Computed values

Formula & Symmetry & Theory & Result \\
\hline
Pb$_2$NiNpO$_8$ & No. 65 & r2SCAN+U shifted to the HSE06 gap & n(0) 2.28; electronic contribution to the dielectric constant 5.20; index of refraction at 589 nm 2.40; Δn(λ → ∞) 0.208; 589 nm birefringence 0.228; direct absorption edge (α = 1 μm⁻¹) 3.07 eV \\
Rb$_2$PuZrSe$_4$ & No. 10 & r2SCAN+rVV10 & d$_{NN}$(Zr–Se) 2.76 angstrom; d$_{NN}$(Pu–Se) 2.92 angstrom; d$_{NN}$(Rb–Se) 3.32 angstrom \\